Calculated properties

| formula | system | method | remark | result |
|---|---|---|---|---|
| α-PbO2-type TiO2 with 1 Sc for Ti and 1 P for Ti in 16 formula units | lowest arrangement found, stress-free, space group P1 | r²SCAN+rVV10 | not checked against measurements; the α-PbO2-type cell's phonons weren't tested | mean distance between titanium and its coordinating neighbours 1.931 Å; Ti-site ECoN 5.3; mean distance between scandium and its coordinating neighbours 2.101 Å; Sc-site ECoN 5.8; mean distance between phosphorus and its coordinating neighbours 1.563 Å; P-site ECoN 4 |
| TiO2 (anatase, 16 f.u.) with Ti partially replaced by 1 Sc and 1 Sb | lowest arrangement found, stress-free, space group Pm | r²SCAN+rVV10 | not checked against measurements | mean distance between titanium and its coordinating neighbours 1.947 Å; Ti-site ECoN 5.9; mean distance between antimony and its coordinating neighbours 1.964 Å; Sb-site ECoN 6; mean distance between scandium and its coordinating neighbours 2.055 Å; Sc-site ECoN 5.9 |
| anatase TiO2 co-doped with 1 Dy on Ti and 1 F on O sites per 16 formula units | lowest arrangement found, stress-free, space group Pm | r²SCAN+rVV10 | not checked against measurements; functionals give different space groups | mean distance between titanium and its coordinating neighbours 1.942 Å; shortest nearest-neighbour bond length at Ti sites 1.846 Å; Ti-site ECoN 5.8; maximum displacement of titanium atoms from their ideal sites 0.19 Å; mean distance between dysprosium and its coordinating neighbours 2.194 Å; shortest nearest-neighbour bond length at Dy sites 2.114 Å |
| TiO2 (anatase, 16 f.u.) with Ti partially replaced by 1 Y and 1 Sb | lowest arrangement found, stress-free, space group C2 | r²SCAN+rVV10 | not checked against measurements | mean distance between titanium and its coordinating neighbours 1.947 Å; Ti-site ECoN 5.8; mean distance between antimony and its coordinating neighbours 1.980 Å; Sb-site ECoN 6; mean distance between yttrium and its coordinating neighbours 2.161 Å; Y-site ECoN 5.8 |
| anatase TiO2 with 1 In for Ti and 1 interstitial H in 16 formula units | lowest arrangement found, stress-free, space group Pm | r²SCAN+rVV10 | not checked against measurements | mean distance between titanium and its coordinating neighbours 1.946 Å; Ti-site ECoN 5.9; mean distance between indium and its coordinating neighbours 2.102 Å; In-site ECoN 5.8; mean distance between hydrogen and its coordinating neighbours 0.976 Å; H-site ECoN 1 |